Simulation summary

Crystal & Space group & Case & Theory & Result \\
\hline
YCaNaF6 & P3, No. 143 & - & DD-RSH-CAM with spin-orbit coupling & calculated energy gap 13.58 eV \\
GaIrLa & P-62m, No. 189 & spin-paired calculation & r2SCAN meta-GGA & shear modulus G 13 GPa; Young's modulus E 35 GPa \\
WTlLiO4 & F-43m, No. 216 & - & HSE06 hybrid DFT & calculated minimum direct band gap 5.26 eV \\
ScB2C & Pbam, No. 55 & - & r2SCAN meta-GGA & ρ 3.51 g/cm^3; formation energy with respect to competing phases 19 meV atom⁻¹; cohesive energy 6.66 eV per atom; DOS at the Fermi level 0.20 per eV per atom \\
FeLiO3 & Fddd, No. 70 & - & r2SCAN+U & largest local moment 2.65 μ_B; magnetization 0.00 T; energy advantage of parallel spin alignment over the best alternative arrangement -70 meV per magnetic atom \\
Bi3Tl9Na4 & Pm-3m, No. 221 & - & r2SCAN meta-GGA & cell volume per atom 29.8 Å³ per atom \\
U2GeO2 & P-3m1, No. 164 & - & r2SCAN meta-GGA & heat of formation -2.33 eV per atom \\
VEu2I6 & R-3, No. 148 & - & DFT (PBE) & heat of formation -1.24 eV per atom \\